Calculated properties

DFT-HSE06 run on an O vacancy near the interface of Al2O3 on cation-terminated In0.5Ga0.5As(001), 0.8 Å into the amorphous Al2O3 from interface 2, the lower cation-terminated (001) face of In0.5Ga0.5As against Al2O3, at a site bonded to 1 Al + 1 Ga + 1 In (remark: one site in one model; includes a wider rearrangement of the stack; a lower structure may be missing; this method missed its lab check) finished: trap energy E_T − E_V for the +2/0 transition, with respect to the In0.5Ga0.5As valence band = 0.05 eV, E_C − E_t (+2/0, In0.5Ga0.5As) = 0.47 eV, ε(+2/0) − E_VBM, a-Al2O3 = 2.02 eV, E_c − E(+2/0), amorphous Al2O3 = 3.42 eV